Computed values

crystal  space group  system  theory  remark  result
HgCdSe2  P3m1  on the lattice of HgZnSe2  PBEsol  -  avg. NN distance r_NN 2.544 angstrom; Cd-site bond length averaged over the 4 nearest neighbours 2.540 angstrom
SnPt2Se6  P-3m1  -2.4% uniaxial strain along [1-100], other dimensions held  PBE+D3(BJ)  -  avg. NN distance r_NN 2.568 angstrom; shortest bond length from Pt to its first coordination sphere 2.504 angstrom; longest Pt–X distance (X = first-shell neighbor) 2.528 angstrom
Hg5STe4  I4/mmm  on the lattice of Pb5STe4  PBE  -  avg. NN distance r_NN 2.834 angstrom; Hg-site bond length averaged over the 6 nearest neighbours 3.246 angstrom
Mn3PtAu2Sb3  P3m1  on the lattice of Mn3PtNi2Sb3  PBEsol  -  avg. NN distance r_NN 2.555 angstrom; Au-site bond length averaged over the 8 nearest neighbours 2.580 angstrom
Al5InN6  P-3m1  +3.6% shear strain between [1-100] and [0001]  LDA  -  avg. NN distance r_NN 2.024 angstrom; shortest bond length from N to its first coordination sphere 1.992 angstrom; longest N–X distance (X = first-shell neighbor) 2.283 angstrom
WMoO6  -  2D sheet, +2.4% biaxial strain in its plane  PBEsol  doubtful  avg. NN distance r_NN 1.771 angstrom; shortest bond length from W to its first coordination sphere 1.685 angstrom; longest W–X distance (X = first-shell neighbor) 2.136 angstrom
TiSSe  -  2D sheet, +1% biaxial strain in its plane  PBEsol  -  avg. NN distance r_NN 2.449 angstrom; thickness d from the bottommost to the topmost atom 2.946 angstrom; shortest bond length from S to its first coordination sphere 2.393 angstrom; longest S–X distance (X = first-shell neighbor) 2.393 angstrom
cuprous chloride  -  2D sheet  PBE  -  avg. NN distance r_NN 2.405 angstrom; thickness d from the bottommost to the topmost atom 2.973 angstrom; a 3.782 angstrom; Cl-site bond length averaged over the 4 nearest neighbours 2.405 angstrom